DFT results

crystal; theory; remark; result
CH3C(C)CHC(CH3)CH2O adsorbed on Ru(0001); r2SCAN+rVV10//rev-vdW-DF2; the same calculation in rev-vdW-DF2 missed its lab check; formation energy (against CH4(g), H2O(g) and H2(g)) 5.28 eV
AlHCl adsorbed on the Ir (111) facet; RPBE//rev-vdW-DF2; "the same calculation in rev-vdW-DF2 missed its lab check; a bond is so stretched that an adsorbate may be little more than its pieces"; formation energy (against Al(s) and HCl(g)) -3.23 eV